First-principles data

formula & symmetry & case & functional & remark & result \\
\hline
MgAs2O6 & #162 & -2.4% uniaxial strain along [11-20], other dimensions held & r2SCAN & - & min. optical phonon freq. at Γ (imag. as negative) 197.0 cm-1 \\
BaTlO6I & #149 & - & HSE06 & - & theoretical direct gap E_g,dir 3.286 eV \\
double perovskite Ba2HoSbO6 & - & -1.5% biaxial strain in the (001) plane & PET-OMat-S (machine-learned potential) & not the ground state & strain energy 6.512 meV per atom; mean biaxial stress (tension positive) -4.688 GPa \\
Mg2CdZnO4 & #160 & +3% uniaxial strain along [0001], other dimensions held & PBEsol & - & mean distance to the closest neighbouring atom 2.170 Å; minimum distance from O to its nearest neighbors 2.130 Å; longest O–X distance (X = first-shell neighbor) 2.354 Å \\
Ta2PtAl3 & #194 & - & mBEEF & - & density of states N(E) averaged over approximately E_F ± 0.4 eV 0.357 states/eV per atom \\
V2TeSe3 & #164 & - & HSE06+D3(BJ) & - & magnetic moment 0.4 μ_B/atom \\
K5CuO4 & #12 & - & evGW@r2SCAN & - & theoretical VBM–CBM gap 3.0 eV \\
V2Cr3 & #139 & -1% biaxial strain in the (110) plane & MS0 & - & density of states N(E) averaged over approximately E_F ± 0.2 eV 0.650 states/eV per atom; strain energy 2.577 meV per atom; mean biaxial stress (tension positive) -3.628 GPa \\
Ga2Al4N5P & #156 & +0.75% biaxial strain in the (11-20) plane & r2SCAN & - & min. optical phonon freq. at Γ (imag. as negative) 74.67 cm-1 \\
NaAg3ZrSe4 & #215 & - & HSE06 & - & theoretical direct gap E_g,dir 2.664 eV \\
Cu2HfSe3 & P21/m & - & PBEsol & - & theoretical density 7.406 g cm⁻³; mean distance to the closest neighbouring atom 2.411 Å; length of lattice vector a 6.256 Å; unit-cell edge length b 3.764 Å; lattice parameter c 10.34 Å; angle between the a and c axes of the conventional cell 92.02 degrees \\
Cu3O & #162 & at 6 GPa & HISS & without LO-TO splitting & maximum zone-center phonon frequency (no LO-TO splitting) 490 cm-1 \\
Ga2InAsSb2 & #44 & +3% uniaxial strain along [001] & N12 & - & theoretical VBM–CBM gap 0.0 eV \\
ZrTiGe2O8 & #71 & - & r2SCAN & - & length of lattice vector a 5.967 Å; unit-cell edge length b 6.450 Å; lattice parameter c 6.578 Å; theoretical density 5.409 g cm⁻³; mean distance to the closest neighbouring atom 1.926 Å \\
MgHg4STe4 & I-4m2 & - & PBEsol & - & C44 17.11 GPa; Poisson's ratio (Voigt–Reuss–Hill average) 0.364; longitudinal sound speed in the polycrystalline material 2.927 km s⁻¹; transverse elastic wave velocity in the polycrystal 1.352 km s⁻¹; θ_D from the mean sound velocity 142.4 K \\
TiVW2N2 & #44 & - & PBEsol & - & longitudinal sound speed in the polycrystalline material 6.473 km s⁻¹; transverse elastic wave velocity in the polycrystal 3.640 km s⁻¹; θ_D from the mean sound velocity 537.1 K \\
AgNiAu3Sn & R3m & - & HSE06 & - & volume per atom 18 Å3/atom \\
TaVNb2W2C6 & Amm2 & - & rev-vdW-DF2 & - & theoretical VBM–CBM gap 0.0 eV \\
Sr3Sc2O6 & #139 & - & PBEsol & - & bulk modulus B_0 112 GPa \\
MnC2N2SeS & #8 & - & vdW-DF2 & not the ground state & max. atomic spin moment m_s 4.303 μB \\
Rh2NiAl3 & #123 & - & optB86b-vdW & - & density of states N(E) averaged over approximately E_F ± 0.4 eV 0.391 states/eV per atom \\
BaLaZnIn3 & P3m1 & - & r2SCAN & - & theoretical density 6.326 g cm⁻³; mean distance to the closest neighbouring atom 3.059 Å; length of lattice vector a 4.926 Å; lattice parameter c 8.571 Å; mean nearest-neighbour (NN) distance of zinc for a coordination number of 7 3.047 Å; mean nearest-neighbour (NN) distance of indium for a coordination number of 7 3.209 Å \\
Al3P2As & #31 & - & PET-OMAD-S (machine-learned potential) & without LO-TO splitting & maximum zone-center phonon frequency (no LO-TO splitting) 446 cm-1 \\
CaLa2Se3 & #164 & - & PBEsol & - & formation energy -2.0 eV/atom \\